DFT results

When the P-Zr pair (P_Si–Zr_Si) in α-quartz SiO2 (charge +1, C1 symmetry, atom: the defect's P, with 4 O as neighbours) is calculated with r²SCAN, the largest eigenvalue of the on-site force-constant matrix (all other atoms held fixed) is 71.8 eV/Å², the self-force constant along the middle principal axis with the rest of the lattice frozen is 64.2 eV/Å² and the self-force constant along the softest principal axis with the rest of the lattice frozen is 62.4 eV/Å². When the C-Cl pair (C_Si–Cl_C) in 4H-SiC (4H polytype, charge +1, Cs symmetry, atom: the defect's C, with 3 C as neighbours) is calculated with r²SCAN, the largest eigenvalue of the on-site force-constant matrix (all other atoms held fixed) is 24.0 eV/Å², the self-force constant along the middle principal axis with the rest of the lattice frozen is 23.6 eV/Å² and the self-force constant along the softest principal axis with the rest of the lattice frozen is 11.4 eV/Å². When the Mg-H pair (Mg_Hf–H_i) in monoclinic HfO2 (P21/c) (charge -1, C1 symmetry, atom: the defect's H, with 1 O, 1 Mg and 1 Hf as neighbours) is calculated with r²SCAN, the largest eigenvalue of the on-site force-constant matrix (all other atoms held fixed) is 35.0 eV/Å², the self-force constant along the middle principal axis with the rest of the lattice frozen is 4.97 eV/Å², the self-force constant along the softest principal axis with the rest of the lattice frozen is 2.10 eV/Å² and the decrease in harmonic zero-point energy on replacing hydrogen with deuterium is 88 meV. When Sn on Si's site next to interstitial F in diamond cubic Si (Fd-3m) (charge -1, C3v symmetry, atom: the defect's F, with 1 Si as neighbours) is calculated with r²SCAN, the largest eigenvalue of the on-site force-constant matrix (all other atoms held fixed) is 7.75 eV/Å², the self-force constant along the middle principal axis with the rest of the lattice frozen is 4.35 eV/Å² and the self-force constant along the softest principal axis with the rest of the lattice frozen is 4.25 eV/Å².